{"formula": "ordered PbSb0.25P0.75", "sg": "P-3, no. 147", "xc": "r2SCAN+rVV10", "shear modulus [GPa]": 12, "Young's modulus [GPa]": 32}
{"formula": "Ca2NbO6Zr", "sg": "P21/c, no. 14", "xc": "r2SCAN+rVV10", "largest atomic moment [μB]": 0.36, "magnetisation [T]": 0.00, "size of the spin polarisation at Fermi level [%]": 0.00, "lead of parallel spins over the best other order [meV per magnetic atom]": -8}
{"formula": "Ag2HgSiTe4", "sg": "Pmn21", "xc": "HSE06", "theoretical band gap [eV]": 0.75}
{"formula": "Ba10O9", "sg": "P4/mmm, no. 123", "xc": "r2SCAN+rVV10", "theoretical band gap [eV]": 0.00}
{"formula": "pyrochlore O7Ti2Y2", "xc": "r2SCAN", "static dielectric constant": 216.4}
{"formula": "As2CuNbSi2Zr", "sg": "P4/nmm, no. 129", "xc": "r2SCAN", "density [g/cm³]": 6.63, "energy above competing phases [meV/atom]": 37, "cohesive energy [eV/atom]": 5.08, "states at Fermi level [per eV per atom]": 0.29}
{"formula": "ScAl2N3", "sg": "Pmn21", "xc": "r2SCAN", "formation energy [eV per atom]": -1.68}
{"formula": "ZrBr2", "sg": "P63/mmc", "xc": "HSE06+D3", "volume [Å³ per atom]": 23.4}
{"formula": "AsCuGa2Se2", "sg": "I-4m2, no. 119", "xc": "r2SCAN", "density [g/cm³]": 5.45, "energy above competing phases [meV/atom]": 12, "cohesive energy [eV/atom]": 3.44}
{"formula": "BaCa2PN", "sg": "P63/mmc", "xc": "r2SCAN", "formation energy [eV per atom]": -1.08}
{"formula": "KV6S8", "sg": "P-6", "xc": "r2SCAN", "density [g/cm³]": 3.77, "energy above competing phases [meV/atom]": -9, "cohesive energy [eV/atom]": 4.82}
{"formula": "Mg2Ni3O5", "sg": "P21/m", "case": "temperature: 300", "xc": "r2SCAN+U", "share of the heat-carrying phonons' scattering that is by four-phonon collisions at 300 K by the Boltzmann equation in r2SCAN+U [%]": 4.1, "free path beyond which half of the heat is carried at 300 K by the Boltzmann equation in r2SCAN+U [nm]": 55.3}
{"formula": "half-Heusler BiNiY", "xc": "r2SCAN", "magnetic moment [μB per atom]": 0.00}
{"formula": "WMoO4", "sg": "P-1", "xc": "HSE06", "formation energy [eV per atom]": -1.93}
{"formula": "A15 SiW3(210)", "sg": "Pm-3n, no. 223", "xc": "r2SCAN", "surface energy [J/m²]": 2.94}
{"formula": "Pt3S4", "sg": "Cmmm, no. 65", "xc": "r2SCAN+rVV10", "volume [Å³ per atom]": 19.1}